HSE run on interstitial Si near the interface of Si4O5N2 on Si(001), interface 1, 1.6 Å deep in Si, 5 bonded Si neighbours when charged +2, 4 when charged -1 (remark: one site in one model; shallow levels aren't counted; the defect moves or rebonds away from this site; its depth differs with its charge) finished: stable charge with the Fermi level at the VBM of Si = 2 e, stable charge with the Fermi level at the CBM of Si = 0.00 e
HISS run on H_i near the interfaces of the HfO2/SiO2/Si(001) stack, 1.4 Å into the amorphous SiO2 film, measured from interface 1 (top (001) surface of Si in contact with SiO2), bonds to Si: 2 at charge +1, 1 at charge -1 (remark: one site in one model; shallow levels aren't counted; its rebonding leaves an atom further out short of a bond; its depth differs with its charge) finished: stable charge with the Fermi level at the VBM of Si = 1 e, stable charge with the Fermi level at the CBM of Si = -1 e
HISS run on H interstitial close to the Si(001)/Al2O3 interface, 0.2 Å into the amorphous Al2O3 from interface 1, the upper (001) face of Si against Al2O3, bonded to 1 O at charge +1, bonded to 1 Si at charge -1 (remark: one site in one model; shallow levels aren't counted; includes a wider rearrangement of the stack; its depth differs with its charge) finished: stable charge with the Fermi level at the VBM of Si = 1 e, stable charge with the Fermi level at the CBM of Si = -1 e
TASK run on H interstitial close to the Si(001)/HfO2 interface, 0.1 Å into the amorphous HfO2 from interface 2, the lower (001) face of Si against HfO2, bonded to 1 O at charge +1, bonded to 1 H at charge -1 (remark: one site in one model; shallow levels aren't counted; the defect moves or rebonds away from this site; its depth differs with its charge) finished: stable charge with the Fermi level at the VBM of Si = 1 e, stable charge with the Fermi level at the CBM of Si = -1 e
HISS run on H interstitial close to the Si(001)/Si2N2O interface, interface 1, 5.6 Å deep in Si, 2 bonded Si neighbours when charged +1, 1 when charged -1 (remark: one site in one model; shallow levels aren't counted; its depth differs with its charge) finished: stable charge with the Fermi level at the VBM of Si = 1 e, stable charge with the Fermi level at the CBM of Si = -1 e